Task: estimate the r²SCAN result for Nb2Co2SiGe (P-4m2) (+2.4% uniaxial strain along [001], other dimensions held) (remark: doubtful).
Answer: CBM effective mass 0.23 m0

Task: estimate the rev-vdW-DF2 result for GeIBr2 (C2/m) (remark: doubtful).
Answer: CBM effective mass 1.05 m0

Task: estimate the PBEsol result for Li2ZnGeS4 (I-42m) (remark: doubtful).
Answer: CBM effective mass 0.27 m0

Task: estimate the HISS+SOC result for C30H20OS (P-1).
Answer: CBM effective mass 2.17 m0

Task: estimate the r²SCAN result for Sr4In6O12S (I-43m).
Answer: CBM effective mass 0.44 m0

Task: estimate the BEEF-vdW result for PbTiGe2O7 (C2) (remark: doubtful).
Answer: CBM effective mass 3.47 m0

Task: estimate the r²SCAN result for BaK2GeSSe3 (P1).
Answer: CBM effective mass 0.56 m0

Task: estimate the r²SCAN+rVV10 result for Be2BO3H (R-3c).
Answer: CBM effective mass 1.28 m0

Q: What does PBEsol+SOC give for ordered CaSrSi0.5Ge0.5 (P-4m2) (remark: doubtful)?
A: The CBM effective mass is 0.46 m0.

Measurements on CdS (P63mc) at ambient pressure find an electron mass of 0.204 m_e.
Q: What does PBEsol give for cadmium monosulfide (CdS) (R3m) (pressure: 3 GPa)?
A: The CBM effective mass is 0.12 m0.

Task: estimate the r²SCAN+D3(BJ) result for Bi7SbS12 (Pm).
Answer: CBM effective mass 0.50 m0

Task: estimate the PBEsol result for K2NiF4-type dicalcium germanate ((001)-plane biaxial strain: +0.75%).
Answer: CBM effective mass 0.43 m0

Q: What does r²SCAN give for Rb2Na3Br5 (C2/m) (+1% uniaxial strain along [001], other dimensions held) (remark: doubtful: differences from other cells or methods may come from unequal k-meshes, smearings or other settings)?
A: The CBM effective mass is 0.37 m0.

Task: estimate the GLLB-SC result for MgZn5Se2Te4 (P3m1) ((0001)-plane biaxial strain: -2.4%).
Answer: CBM effective mass 0.14 m0

Task: estimate the rev-vdW-DF2 result for tungsten sulfide tetrabromide (WSBr4) (P-1) (in the unit cell of WSCl4) (remark: doubtful).
Answer: CBM effective mass 1.76 m0

Q: What does r²SCAN+D3(BJ) give for Hg3Bi2S2Cl8 (C2/m) (+1.6% biaxial strain in the (100) plane, other dimensions held)?
A: The CBM effective mass is 1.34 m0.